Calculated properties

Crystal & System & Functional & Remark & Result \\
\hline
H-terminated Si(100)-(2×1) with one H per dimer atom & reaction Si-H* + Ti(NMe2)4 → Si-NMe2* + TiH(NMe2)3 (ligand's swap with surface hydrogen), in-plane supercell area of 1.18 nm² & r2SCAN+rVV10 & its k-points omit Γ, so the gap may be too wide & highest occupied level of the slab (before the step, relative to vacuum) -5.26 eV; lowest unoccupied level of the slab (before the step, relative to vacuum) -3.56 eV; highest occupied level of the slab (after the step, with any gaseous product gone, relative to vacuum) -4.89 eV; lowest unoccupied level of the slab (after the step, with any gaseous product gone, relative to vacuum) -3.29 eV \\
OH-covered a-SiO₂ with 4.1 OH sites per nm² & reaction (O)2Si(OEt)2* + H2O → (O)2Si(OH)(OEt)* + EtOH (co-reactant's ligand exchange; following O-H* + Si(OEt)4 → O-Si(OEt)3* + EtOH and then O-H* + O-Si(OEt)3* → (O)2Si(OEt)2* + EtOH; the grafted Si is bonded to two O of the surface), in-plane supercell area of 1.45 nm² & r2SCAN+rVV10 & one patch of a glass that a learned potential made & highest occupied level of the slab (before the step, relative to vacuum) -7.51 eV; lowest unoccupied level of the slab (before the step, relative to vacuum) -1.52 eV; highest occupied level of the slab (after the step, with any gaseous product gone, relative to vacuum) -7.55 eV; lowest unoccupied level of the slab (after the step, with any gaseous product gone, relative to vacuum) -1.98 eV \\
amorphous Si₃N₄ surface terminated with 4.3 NH₂ and 4.3 NH per nm² & etch step (*N)Si(OH)3 + H2O(g) → *NH + Si(OH)4(g) (H2O breaking the last Si-N back bond, with a neighbouring group of the surface as the proton's relay; once the site has reacted with 2 H2O), reaction site: Si, initial bonds to O: 1.63, 1.64 and 1.64 Å, to N: 1.71 Å, bond broken: 1.71 Å, cell area: 1.16 nm² & r2SCAN+rVV10 & one patch of a glass that a learned potential made; one site of one small amorphous model; the surface is metastable, as it has a lower form & highest occupied level of the slab (before the step, relative to vacuum) -5.04 eV; lowest unoccupied level of the slab (before the step, relative to vacuum) -1.06 eV \\
F/Ge(110) at a coverage of one F on every top-layer Ge atom & etch step (*Ge)(*GeF)GeF2 + HCl(g) → (*Ge)GeClF2 + *GeHF (HCl breaking the Ge-Ge chain bond; once the site has reacted with 1 F2), simulation cell of 1.36 nm² & r2SCAN+rVV10 & its k-points omit Γ, so the gap may be too wide & highest occupied level of the slab (before the step, relative to vacuum) -7.65 eV; lowest unoccupied level of the slab (before the step, relative to vacuum) -5.65 eV \\